{"compound": "rhombohedral KAg2PCl6", "space_group": "R3", "system": "ε_biax = +2% in the (0001) plane", "method": "DFT (r2SCAN)", "remark": "doubtful", "me* [m0]": 2.06}
{"compound": "In4AlP3SbAs", "space_group": "Cc", "system": "P1 order with 100% unlike pairs", "method": "vdW-DF2", "remark": "doubtful: the gap is so narrow that the bands may be inverted", "me* [m0]": 0.03}